Relaxed structures from a DFT study of the recoil ejection of S from the surface of initially bare Cu(111), then modified (added S: 4.6 per nm²)

They can include metastable forms, forms that only their symmetry keeps from distorting, and reference structures, such as a clean host or a free molecule. Many lattices were held, and may come from another functional. Learned potentials proposed many of the starting structures, and made any amorphous part.

A slab (60 Cu and 3 S atoms), relaxed in r2SCAN with the first 24 atoms held:
63
Lattice="8.7209 0 0 -4.3605 7.5525 0 0 0 23.8" pbc="T T F"
Cu 2.907 0 2
Cu 7.267 0 2
Cu 0.727 1.259 2
Cu 5.087 1.259 2
Cu -1.454 2.518 2
Cu 2.907 2.518 2
Cu 0.727 3.776 2
Cu 5.087 3.776 2
Cu -1.454 5.035 2
Cu 2.907 5.035 2
Cu -3.634 6.294 2
Cu 0.727 6.294 2
Cu 1.454 0 4.056
Cu 5.814 0 4.056
Cu -0.727 1.259 4.056
Cu 3.634 1.259 4.056
Cu 1.453 2.518 4.056
Cu 5.814 2.518 4.056
Cu -0.727 3.776 4.056
Cu 3.634 3.776 4.056
Cu -2.907 5.035 4.056
Cu 1.453 5.035 4.056
Cu -0.727 6.294 4.056
Cu 3.634 6.294 4.056
Cu 2.18 1.259 6.129
Cu 6.541 1.254 6.133
Cu -0.001 2.516 6.141
Cu 4.356 2.515 6.133
Cu -2.18 3.777 6.13
Cu 2.181 3.771 6.133
Cu -0.005 5.033 6.133
Cu 4.359 5.033 6.141
Cu -2.18 6.289 6.133
Cu 2.181 6.294 6.13
Cu -0.001 7.551 6.141
Cu 4.356 7.55 6.133
Cu 0.72 1.252 8.2
Cu 5.084 1.254 8.206
Cu 2.901 2.507 8.241
Cu 7.265 2.509 8.2
Cu 0.724 3.772 8.206
Cu 5.081 3.77 8.2
Cu -1.46 5.025 8.241
Cu 2.905 5.026 8.199
Cu 0.72 6.288 8.2
Cu 5.084 6.289 8.206
Cu -1.456 7.544 8.199
Cu 2.901 7.542 8.241
Cu 5.808 2.508 10.216
Cu 1.448 5.025 10.216
Cu -2.913 7.543 10.216
Cu 7.957 1.195 10.303
Cu 3.605 1.267 10.298
Cu 1.474 2.498 10.298
Cu 3.597 3.713 10.303
Cu -0.755 3.785 10.299
Cu -2.887 5.016 10.299
Cu -0.764 6.23 10.302
Cu 3.605 6.302 10.298
Cu 1.474 7.533 10.299
S -0.014 2.494 11.912
S 4.346 5.012 11.912
S -0.015 7.53 11.912
